First-principles data

Q: What does rev-vdW-DF2//r²SCAN+rVV10 give for the reaction TaCl5 → TaCl4* + Cl* at a full inhibitor layer of butanethiol (bound by BuSH → C4H9* + S* + ½ H2; 2.7 per nm²) on bare W(110) (1.48 nm² cell) (remark: not checked against measurements; other bonds change too; the inhibitors move aside, over an unknown barrier)?
A: The reaction energy before product desorption, relative to the separated reactants is -1.08 eV.

Q: What does r²SCAN give for an O atom (bonded to 1 In and 2 Ga; 3.66 Å from the defect) at an O vacancy (charge 0; the missing O was bonded to 2 In and 1 Zn; nearest metals In at 1.6 Å, In at 1.9 Å, Zn at 3.4 Å, Zn at 3.4 Å and Zn at 3.5 Å) in low-density amorphous InGaZnO4 (5.53 g/cm³) (remark: such values missed their lab check; a learned potential made the glass)?
A: The ¹⁷O NMR quadrupolar coupling parameter C_Q is 5.61 MHz and the EFG asymmetry parameter η is 0.05.

Q: What does r²SCAN give for WC (P-6m2) (WC-type structure, in shear on (0001) along [1-100], other stresses relaxed) (remark: not checked against measurements)?
A: The shear strain (engineering) at peak stress is 15.6 %.

Task: estimate the LAK with a full core hole on r²SCAN geometries result for the O atom (of those within 4 Å) whose 1s level changes most at an O vacancy (charge +2) in amorphous phase of In-Ga-Zn-O with 10:1:1 cation stoichiometry (remark: such values missed their lab check; a learned potential made the glass; some sites aren't minima in HSE06; some sites include a lasting rearrangement of the glass).
Answer: mean O K-edge absorption onset over 16 sites (cross-section threshold 0.25 Mb, 1 eV broadening, calibrated to the measured ZnO peak) 531.25 eV, oxygen K-edge X-ray absorption threshold, lowest of 16 sites, taken where the cross section reaches 0.25 Mb with 1 eV broadening and calibration against the measured peak of ZnO 530.50 eV, max E_onset of the O K edge (16 sites, σ_abs = 0.25 Mb, broadening 1 eV, aligned to exp. ZnO peak) 532.10 eV, site-to-site variation in the oxygen K-edge onset (1σ, 16 sites) 0.45 eV, ⟨E_onset⟩ of O K-edge XAS over the 3 sites bound to 3 In and 1 Zn (σ = 0.25 Mb, 1 eV smearing, energy scale set by the measured ZnO peak) 531.24 eV and ⟨E_onset⟩ of the O K edge (mean of 6 sites coordinated to 4 In, σ_abs = 0.25 Mb, broadening 1 eV, aligned to exp. ZnO peak) 531.25 eV